Within r²SCAN+rVV10, Hf_Mn in hexagonal GaMn3 (1/18 substitution) (remark: not the ground state; doubtful: it includes the strain energy of another functional's geometry) is found to have a substitutional energy of 1.0 eV.

Cr_Mn in tetragonal Sn4FeMn (I422) (1/4 substitution) was studied in PET-OMat-S (machine-learned potential), where its substitutional energy equals 0.5 eV.

Within PET-MAD-S 1.6 (machine-learned potential), Se_P in tetragonal AlGa3P4 (I-42m) (1/16 substitution) is found to have a substitutional energy of -0.1 eV.

Si substituting for O (next to 1 Mg and 2 Mo) in wolframite-type MgMoO4 (P2/c) (1 in 16) was studied in r2SCAN (remark: doubtful: two programs disagree under PBEsol), where its substitutional energy equals 4.1 eV.